{"compound": "wurtzite AlN", "system": "complex formed by interstitial H and Sc incorporated on the Al sublattice, charge 0, spin 1/2, about Cs symmetry, nucleus: N with 4 Al at 1.88 to 1.91 Å, 2.33 Å from the atom with the most spin", "method": "hybrid DFT (HSE06)", "remark": "this charge is never the stable one", "isotropic part of the nitrogen-14 hyperfine tensor [MHz]": 7.55, "dipolar hyperfine coupling T of ¹⁴N (A∥ = A_iso + 2T) [MHz]": 3.05, "¹⁴N quadrupole coupling constant e²qQ/h [MHz]": 0.07, "integrated spin magnetization in the atom's Voronoi volume [electrons]": 0.054, "s-projected spin magnetization within the atom's PAW sphere [electrons]": 0.003, "l = 1 component of the spin population in the atom's PAW sphere [electrons]": 0.038}